DFT results

| Compound | Functional | E_form [eV per atom] | measured |
|---|---|---|---|
| fluorite-type SnO2 | r²SCAN | -1.6 | SnO2 (rutile, P42/mnm): formation enthalpy = -138.8 kcal/mol, or -2.006 eV/atom |